DFT results

formula  space group  case  expt.  method  remark  result
Th4Pd15Zn intermetallic  P4/mmm, No. 123  (115) facet  -  PET-MAD, on structures that it relaxed and DFT didn't  on (115), next to Pd  barrier to splitting adsorbed H2 by a learned potential, which relaxed the structures 0.04 eV; transition-state energy for splitting H2 by a learned potential, which relaxed the structures -0.21 eV; energy of H2's fragments side by side by a learned potential, which relaxed the structures -0.84 eV
anti-bixbyite Zn3N2  -  -  formation enthalpy = -22.2 kJ/mol, or -0.046 eV/atom (cubic D5_3 type, 298 K)  r2SCAN+rVV10  -  formation energy -0.07 eV/atom
samarium silver arsenide SmAgAs2  Pnma, No. 62  (411) facet  -  DFT-r2SCAN  -  surface energy 0.89 J/m2
cesium thulium cadmium telluride CsTmCdTe3  Cmcm, No. 63  -  density = 6.036 g/cm³ (orthorhombic, X-ray density)  DFT-HSE06  -  density 5.81 g/cm³; energy above competing phases -10 meV/atom
Ca7Sn3O2  Cmmm  (010) surface  -  DFT-r2SCAN  on (010), next to Ca and Sn  barrier to splitting gaseous N2 in r2SCAN 1.03 eV; energy of N2's fragments side by side in r2SCAN -0.55 eV
NiV2O6  P-1  -  -  r2SCAN+U (on a learned potential's structures, which DFT didn't relax again where its forces were small, with any size correction from that potential's own relaxations)  here with no correction for the supercell's size  migration barrier for interstitial Cu along the easiest path 1.408 eV
calcium tin oxide CaSnO3  Cmcm, No. 63  (132) facet  -  DFT-r2SCAN  -  surface energy 1.39 J/m2
Gd2C  R-3m  -  -  r2SCAN+rVV10  -  formation energy -0.35 eV/atom